Formula	Case	Theory	Remark	Result
the reaction MoO2Br* → MoO2* + Br* on Si-terminated Mo3Si(110)	-	r2SCAN+rVV10//rev-vdW-DF2	this method puts whole depositions too far uphill	ΔrE for separately adsorbed species -0.05 eV
the reaction AlH2F* → AlHF* + H* on Ru(0001)	-	r2SCAN+rVV10//rev-vdW-DF2	this method puts whole depositions too far uphill	ΔrE for separately adsorbed species -0.02 eV
decomposition of adsorbed BH₂OC(CF₃)(CHC(CF₃)(O)) to adsorbed hfac and BH₂ on Rh(111)	hfac: hexafluoroacetylacetonate	RPBE//rev-vdW-DF2	not checked against measurements; a bond is so stretched that an adsorbate may be little more than its pieces	ΔrE for separately adsorbed species 0.14 eV
reaction Ru(CH3NC(CH3)NCH2)(Me-amd)* → Ru(Me-amd)* + CH3NC(CH3)NCH2* on Ru/Si-terminated CsCl-type RuSi(110)	Me-amd: N,N'-dimethylacetamidinate	optB88-vdW//rev-vdW-DF2	this method puts whole depositions too far uphill	ΔrE for separately adsorbed species 0.32 eV
formation of CH₃CH(CH₃)OH* and Ti(NH₂)* from Ti(CH₃CH(CH₃)O)(NH₂)* and H* on the N/Ti-terminated (100) facet of TiN	-	rev-vdW-DF2	this method puts whole depositions too far uphill	ΔrE for separately adsorbed species 2.04 eV
BCl(a) → B(a) + Cl(a) dissociation step on the Mo(110) facet	-	rev-vdW-DF2	not checked against measurements	ΔrE for separately adsorbed species -0.71 eV
Cu2O(100) with 5.6 bridging OH per nm² (a model of copper's native oxide)	reaction Hf(MeCp)2Me(OMe) → Hf(MeCp)2(OMe)* + Me* (Hf(MeCp)2Me(OMe) = methoxo(methyl)bis(methylcyclopentadienyl)hafnium), 1.43 nm² cell	optB88-vdW//r2SCAN+rVV10	not checked against measurements	E(adsorbed products) − E(separated reactants) -1.50 eV
C₂H₆_ad → 2 CH₃_ad on Ir(111)	-	optB88-vdW//rev-vdW-DF2	not checked against measurements	ΔrE for separately adsorbed species 0.05 eV
Al(CH₃)F₂* → Al(CH₃)F* + F* on Al/Ir-terminated IrAl(110)	-	r2SCAN+rVV10//rev-vdW-DF2	this method puts whole depositions too far uphill	ΔrE for separately adsorbed species 0.79 eV
model native oxide of W: a-WO₃, 4.1 OH nm⁻²	reaction O-H* + MoO2Br2 → O-MoO2Br* + HBr, 1.46 nm² surface unit cell	r2SCAN+rVV10	not checked against measurements; one patch of a glass that a learned potential made	E(adsorbed products) − E(separated reactants) -0.37 eV; reaction energy from the separated reactants to the separated products -0.09 eV; by-product desorption energy 0.28 eV
amorphous Al₂O₃ with 7.2 OH/nm²	reaction [C2H5O]* + Hf(NMe2)4 → NMe2* + [C2H5O]Hf(NMe2)3 (Hf(NMe2)4 = tetrakis(dimethylamido)hafnium) at a full inhibitor layer of ethanol (bound by EtOH + OH* → C2H5O* + H2O; 5.4 per nm²), 1.11 nm² surface unit cell	optB88-vdW//r2SCAN+rVV10	not checked against measurements; one patch of a glass that a learned potential made; the separated products may be too high; the slab has a lower form	reaction energy from the separated reactants to the separated products 0.94 eV
Me-amd* + H₂O₂* → HMe-amd* + OOH* on the Cu(111) surface	HMe-amd: N,N'-dimethylacetamidine, Me-amd: N,N'-dimethylacetamidinate	r2SCAN+rVV10//rev-vdW-DF2	not checked against measurements	ΔrE for separately adsorbed species -0.18 eV
methylated amorphous SiO2 (a model of SiOCH), with 2.8 Si-CH3 and 1.4 OH per nm²	reaction O-H* + CoCp2 → O-Co(C5H5)* + CpH (CoCp2 = bis(cyclopentadienyl)cobalt) at a full inhibitor layer of acetic acid (bound by AcOH + OH* → C2H3O2* + H2O; 0.7 per nm²), 1.45 nm² cell	optB88-vdW//r2SCAN+rVV10	not checked against measurements; one patch of a glass that a learned potential made; the slab may have a lower form	E(adsorbed products) − E(separated reactants) -0.01 eV; reaction energy from the separated reactants to the separated products 1.23 eV
the reaction cyclo[C(CHCH)CHCHCHCH]* → cyclo[C(CHC)CHCHCHCH]* + H* on Ni(111)	-	rev-vdW-DF2	not checked against measurements	ΔrE for separately adsorbed species -0.04 eV
reaction CCCHCHCC* → CHCHCC* + C2* on Si/Ti-terminated C54-TiSi2(131) (axes a < b < c)	-	optB88-vdW//rev-vdW-DF2	not checked against measurements	ΔrE for separately adsorbed species 0.10 eV
Ge(100)-p(2×2) (bare surface, buckled dimers)	reaction PH3 → PH2* + H*, 1.28 nm² surface unit cell	r2SCAN+rVV10	not checked against measurements	E(adsorbed products) − E(separated reactants) -1.37 eV